First-principles data

With PBE0-D3(BJ), we obtain for the gas-phase reaction FeBr → Fe + Br (remark: a ground state's spin is unsure) a Fe-Br distance to the leaving ligand in the reactant of 2.243 Å, a total Wiberg-Mayer bond order to the leaving ligand of 0.81, a relaxed force constant of the bond that breaks of 188 N/m, a Bader charge on the leaving ligand in the reactant of -0.56 e and an electronic dissociation energy to unrelaxed fragments of 301 kJ/mol.